compound, symmetry, system, method, remark, result
YNbO4, "P-4m2, tetragonal", -, DFT (PBEsol), -, lowest optical phonon frequency at Γ (imaginary shown as negative) -191.6 1/cm
MoWS4, P-6m2, -, GFN1-xTB (tight binding), doubtful: it relaxed to a cell whose proportions differ from the given one's by over 8%, lowest optical phonon frequency at Γ (imaginary shown as negative) 22.72 1/cm
Fe3Rh, "Fm-3m, cubic", -, MACE-MPA-0 (machine-learned potential), -, lowest optical phonon frequency at Γ (imaginary shown as negative) 187.5 1/cm
VCoSi, F-43m, -, DFT-LDA, -, lowest optical phonon frequency at Γ (imaginary shown as negative) 319.6 1/cm
HgZnSeTe, "R3m, rhombohedral", -, DFT (PBEsol), -, lowest optical phonon frequency at Γ (imaginary shown as negative) 26.42 1/cm
fluorite TiO2, "Fm-3m, cubic", at 6 GPa, DFT (PBE), doubtful, lowest optical phonon frequency at Γ (imaginary shown as negative) 40.34 1/cm
vacancy-ordered double perovskite Cs2TiCl6, -, at 3 GPa, DFT (PBE), -, lowest optical phonon frequency at Γ (imaginary shown as negative) 62.79 1/cm
Pb2HfTiO6, I4mm, -, DFT (PBEsol), -, lowest optical phonon frequency at Γ (imaginary shown as negative) -36.45 1/cm; average electronic part of the relative permittivity 6.908; long-wavelength refractive index n_∞ averaged over polarisation directions 2.628; double refraction (n_e − n_o) -0.055